DFT results

CuV$_2$Se$_4$ (C2/m) / PBEsol+DMFT / calculated band gap 0.00 eV